crystal & symmetry & system & lab value & functional & remark & result \\
\hline
AlIn$_{3}$P$_{4}$ & P-43m, No. 215 & Mg dopant on an In site (MgIn), in the growth regime where the defect forms most readily & - & r2SCAN with HSE06 band edges & - & E$_{f}$(q = +1, E$_{F}$ = E$_{VBM}$) 2.07 eV; E$_{f}$(q = 0, E$_{F}$ = E$_{VBM}$) 1.32 eV; E$_{f}$(q = -1, E$_{F}$ = E$_{VBM}$) 1.40 eV \\
pyrite iridium(IV) oxide & - & - & IrO2 (rutile, P42/mnm): band gap 0 eV (metallic, no gap) & DFT-r2SCAN & - & theoretical band gap including spin-orbit coupling 0.00 eV \\
Ga$_{4}$V$_{2}$Zr(101) surface & I4/mmm, No. 139 & terminated by 2 Ga over V & - & DFT-r2SCAN & - & direction-averaged surface stress (tensile positive) 1.9 N/m \\
NpH$_{3}$CPO$_{5}$ & P-1, No. 2 & - & - & DFT-HSE06 & - & theoretical electronic band gap of a single layer 3.66 eV \\
wollastonite-type calcium metagermanate & - & neutral Ge monovacancy (VGe), 2i site at (0.23, 0.11, 0.32), Ge-rich conditions & - & DFT-r2SCAN & - & E$_{f}$ 8.71 eV \\
Mn$_{3}$Zn$_{3}$O$_{8}$ & C2/m, No. 12 & - & - & DFT-r2SCAN & - & shortest Mn–O distance 1.90 Å; shortest Zn–O distance 1.95 Å \\
BeZn$_{3}$Se$_{4}$(110) surface & I-42m, No. 121 & terminated by ZnBeSe$_{2}$ over Se, from the bulk band edges & - & DFT-HSE06 & - & ionization potential 6.39 eV \\
Sr$_{2}$P$_{4}$O$_{12}$·6H$_{2}$O(010) surface & P-1, No. 2 & terminated by 2 H over H and O & - & DFT-r2SCAN & - & surface energy σ 0.28 J m⁻² \\
Sc2Nb3Ge4 & Pnma & (100) surface, ending in 3 Ge over 3 Nb & - & DFT-r2SCAN & - & surface energy σ 1.99 J m⁻² \\
TaCo3 & R-3m & (0001) surface, ending in Ta over 3 Co & - & DFT-r2SCAN & - & vacuum work function 4.97 eV \\
Fe3N & C2221 & (001) surface, ending in half a plane of N over 3 Fe & - & DFT-r2SCAN & - & vacuum work function 5.06 eV \\
bismuth orthoniobate (BiNbO$_{4}$) & Cmc2$_{1}$, No. 36 & (010) face, terminated by O over Bi, from the bulk band edges & - & DFT-HSE06 & - & ionization potential 7.40 eV \\
hexagonal La2O3 & P-3m1 & N on O's site next to Y on La's site & - & PBE0 & the host may rearrange around N_O–Y_La(+3); the host may rearrange around N_O(+3); N_O(+3) may not be converged & binding energy E$_{b}$ (positive means attraction) for N$_{O}$ (q = +3) + Y$_{La}$ (q = 0) → (N$_{O}$-Y$_{La}$) (q = +3) 0.52 eV \\
Zr$_{3}$Te & I-4, No. 82 & neutral Te monovacancy (VTe), Te-rich regime & - & DFT-r2SCAN & - & E$_{f}$ 4.10 eV \\
IrSc$_{6}$Te$_{2}$ & P-62m, No. 189 & - & - & DFT-r2SCAN & - & magnetization M 0.09 μB/atom \\
Ag2Te2O7 & Imma & (101) surface, ending in half a plane of O over 2 O and 2 O & - & DFT-r2SCAN & - & vacuum work function 6.95 eV \\